α-cristobalite SiO2(101) with 2.4 OSiMe3 and 2.4 OH per nm², O atom (in O3; bonded to 2 O) of reacted O3 (turned into CH3O3 (with CH3 from the slab, on Si)), coverage 0.61 per nm² by r2SCAN+rVV10 (remark: one of several forms of this termination; other products may be lower) → shortest bond length O-O 1.41 Å, longest bond length O-O 1.47 Å, height above the adsorbate-free surface's top heavy atom -0.1 Å